Task: estimate the LAK ΔSCF on r2SCAN geometries result for an O atom (of a hydroxyl; neighbours Ga at 2.24 Å (which has 6 O), In at 2.26 Å (5 O), In at 2.28 Å (6 O); H at 0.969 Å; 0.97 Å from the defect) at interstitial H (charge -1; as a hydroxyl; nearest metals Ga at 2.4 Å, In at 2.6 Å, In at 2.7 Å, In at 2.8 Å and In at 2.9 Å) in amorphous InGaO_x (In/Ga = 3/1) (remark: a learned potential made the glass; metals trap two of the electrons, and in HSE06 such forms are almost never as stable as charge +1; includes a lasting rearrangement of the glass; without the cell's charged background, about 0.2 eV higher per unit of positive charge).
Answer: O 1s core-level binding energy shift relative to the O average in the defect-free film 1.62 eV

Q: What does PBEsol ΔSCF on r2SCAN+rVV10 geometries give for an N atom (in C12H33HfN4; bonded to 2 C and Hf; one of 2 alike) of reacted Hf(NEtMe)4 (turned into C12H33HfN4 (with H from the slab, on Ga and O)) on a-InGaZnO$_{4}$ functionalized with OH at 6.9 groups/nm² (coverage 0.43 per nm²) (remark: its lab check passed, but had no case like this; one small patch, and a learned potential made the glass; the surface is metastable, as it has a lower form; other products may be lower)?
A: The binding energy E$_{b}$ of the nitrogen 1s level with respect to the vacuum level of the surface without adsorbates (calibrated to one measured line) is 402.21 eV.

Task: estimate the ωB97M-V//r2SCAN+rVV10 result for the reaction O-TiBr3* + H2O → O-TiBr2(OH)* + HBr (co-reactant's ligand exchange; following O-H* + TiBr4 → O-TiBr3* + HBr; the grafted Ti is bonded to one O and one OH of the surface) on hydroxylated anatase TiO$_{2}$(001) with 4.7×10¹⁴ cm⁻² terminal OH groups (1.28 nm² cell) (remark: r2SCAN+rVV10 missed its lab check on barriers; the barrier may be largely the molecule's release from another site; the saddle covers only part of the step; the saddle may be that of another motion).
Answer: E$_{a}$, largest rise from a local minimum to a saddle point 0.75 eV, ΔE‡ measured from the infinitely separated reactants -0.15 eV and overall activation energy, largest rise from any state to a later one, with desorption included 0.93 eV

Q: What does ωB97M-V//ωB97X-D3(BJ) give for an intermediate of the gas-phase ligand exchange Rh(acac)(cod) + AlCl3 → Rh(cod)Cl + Al(acac)Cl2 (singlet, with both the old and the new bonds; acac: acetylacetonate, cod: 1,5-cyclooctadiene) (remark: not checked against measurements)?
A: The relative enthalpy at 298 K (vs. separated reactants) is -160.0 kJ mol⁻¹.

Q: What does HSE06 give for O-deficient site (V_O) with 2 Cl added, close to the a-SiO$_{2}$/a-InGaZnO$_{4}$ interface (1.3 Å into the amorphous InGaZnO4 from interface 1) (remark: one site in one model; a lower structure may be missing; its depth differs with its charge; not checked against measurements)?
A: The total energy gain from adding 2 free Cl atoms, with the Fermi level at the bottom of the conduction band of amorphous InGaZnO$_{4}$ is 3.88 eV.

Q: What does HSE06-D3(BJ)//r2SCAN+rVV10 give for the etch step (*Ge)GeF3 + H2O(g) → *GeH + GeF3(OH)(g) (H2O breaking the last Ge-Ge back bond; once the site has reacted with 2 F2) on Ge(111), with one F on each top Ge atom (1.25 nm² cell) (remark: an adsorbed atom starts beneath the surface; its k-points omit Γ, so the gap may be too wide; may include the relief of strain in an etched pit; other bonds change too)?
A: The calculated electronic gap of the thin product slab (surface states included, no gas-phase products present) is 1.85 eV, the highest occupied orbital energy ε$_{HOMO}$ of the slab relative to E$_{vac}$ (post-step, any volatile product removed) is -7.70 eV and the lowest unoccupied orbital energy ε$_{LUMO}$ of the slab relative to E$_{vac}$ (post-step, any volatile product removed) is -5.85 eV.

Q: What does HSE06 give for the Bi–Bi complex ($\mathrm{Bi_{Si}}$–$\mathrm{Bi_{Si}}$) in Si (net spin 1 μB at charge +1 and 0 μB at charge 0) (remark: one charge is never the lowest (negative U); it has rearranged away from the named sites; the pair isn't bound at some charges; such values missed their lab check)?
A: The lattice relaxation energy in charge state +1, starting from the relaxed structure of charge state 0 is 0.36 eV.

Q: What does PBEsol give for Pt/Cu(100) (single adatom, 3% biaxial compression) (remark: not checked against measurements)?
A: The E$_{d}$ (hopping, easiest direction) is 0.910 eV and the E$_{exch}$, barrier for swapping with a top-layer atom is 1.026 eV.

Task: estimate the harmonic transition-state theory on RPBE//rev-vdW-DF2 result for the reaction AlH(CH3)2* → Al(CH3)2* + H* on Al/Ir-terminated IrAl(110) precovered with 7.8 Cl per nm² (1.02 nm² cell) (remark: an adsorbed state may be short-lived; it may split as it lands; the saddle has no imaginary mode on a rigid slab; the layer rearranges into a higher form than its reference, and a lower one may exist; the saddle is mainly another motion than the bond's breaking).
Answer: decadic logarithm of the forward rate coefficient in s⁻¹ at 200 °C 9.7, decadic logarithm of the forward rate coefficient in s⁻¹ at 300 °C 10.1 and decadic logarithm of the forward rate coefficient in s⁻¹ at 400 °C 10.4

Q: What does PBEsol give for Zn substituting for Al at the Σ3 (112)[1-10] symmetric tilt grain boundary in CsCl-type RhAl (one solute atom per 0.87 nm²) (remark: not checked against measurements)?
A: The change in Griffith work of interfacial separation per solute atom (Rice-Wang, negative if embrittling), solute at the energetically preferred site on either fracture surface is 0.00 eV.

Q: What does LDA give for the PtSSe/SnS$_{2}$ heterobilayer (PtSSe on top, ordered Se-Pt-S from the bottom) under interlayer sliding from AbC AbC to AbC BcA stacking (sites lettered from the bottom, anions in capitals, strained to a common lattice) (remark: not checked against measurements)?
A: The unit cell length a is 3.607 angstrom, the electrostatic potential step change (top − bottom, in vacuum) is 99.9 mV, the switchable 2D polarisation (half the magnitude of the change in vertical dipole per unit area) is 0.442 pC/m, the interlayer sliding barrier out of the AbC BcA stacking is 29.21 meV per unit cell, the sliding barrier per area (out of AbC BcA stacking) is 2.592 meV/Å² and the sliding barrier relative to AbC AbC stacking is 23.36 meV per unit cell.

Q: What does DD-PBE0 on HSE06 geometries give for a F-on-C substitution adjacent to a vanadium-on-Si substitution in 4H-SiC (P6$_{3}$mc) (4H polytype, charge -1, spin 3/2, on the hexagonal site of Si and the quasi-cubic site of C, about Cs symmetry)?
A: The summed spin population Σρ(C) is 0.23 electrons, the summed spin population Σρ(F) is 0.07 electrons, the summed spin population Σρ(Si) is 0.51 electrons and the summed spin population Σρ(V) is 2.18 electrons.

Task: estimate the r2SCAN result for an O atom (bonded to 3 In and 1 Ga; 2.61 Å from the defect) at an O vacancy holding one H (charge -1; as H on metal; the missing O was bonded to 2 In and 1 Ga; nearest metals In at 2.0 Å, In at 2.1 Å, Ga at 2.1 Å, Zn at 2.7 Å and Zn at 3.2 Å) in amorphous multicomponent oxide with In, Ga and Zn cations in a mole ratio of 2:1:1 (remark: not checked against measurements; a learned potential made the glass; it may ionize in a larger cell; metals trap two of the electrons, and in HSE06 such forms are almost never as stable as charge +1; without the cell's charged background, about 0.2 eV higher per unit of positive charge; with the core hole its sign may differ).
Answer: O 1s binding energy shift without final-state effects, relative to the O average in the defect-free film -0.26 eV and initial-state oxygen 1s core-electron binding energy minus that of the same atom without the defect 0.03 eV

Q: What does rev-vdW-DF2 give for an ordered monolayer of the amine C6H7N (R-NH2 → RNH2*, R = phenyl) on (111) face of bare iridium (3.93 molecules per nm², 2 per cell)?
A: The number of adsorbate–surface bonds averaged over the molecules is 1 per molecule and the mean bond length between adsorbate N and surface Ir is 2.25 angstrom.

Q: What does r2SCAN+rVV10 give for the band of the O-H stretch of hydrogen-bonded OH bonded to Si (the lower in wavenumber of 2 such; one mode per cell) at the reacting site before the step O-H* + Si(nPr)(OMe)3 → O-Si(OMe)3* + C3H8 on amorphous SiO2 with 4.1 OH per nm² (1.5 nm² cell) (remark: not checked against measurements; one small patch, and a learned potential made the glass)?
A: The infrared band strength per cell for out-of-plane polarisation is 0.1 km/mol.

Task: estimate the r2SCAN+rVV10 with PBEsol's Born charges and ε∞ result for a (001) superlattice of anatase TiO2 and SiO2 (5 and 1 cation planes in turn, stress-free, space group I-4m2, the ideal anatase cell's axes a ≤ b, single domain at 0 K and fixed strain) (remark: this method missed its lab check; functionals give different space groups).
Answer: cross-plane relative permittivity ε$_{r}$ between applied fields of ±1 MV/cm 18.7, dielectric polarisation induced along the layer normal by a 1 MV cm⁻¹ field 1.57 μC/cm² and out-of-plane ESD at 1 MV/cm 0.78 J/cm³